Calculated properties

We ran r²SCAN on MgTiRu₂ (space group #123) (using the MgVRu₂ cell parameters) and found that its avg. NN distance rNN is 2.608 Å and its mean Ti-site bond distance (CN = 8) is 2.579 Å.

We ran WC on Ta₆PtSn (space group #200) (remark: doubtful: the average over energy may be far from the value at the Fermi level itself, and can even change the other way) and found that its density of states within about 0.2 eV of the Fermi energy is 1.402 states/eV per atom.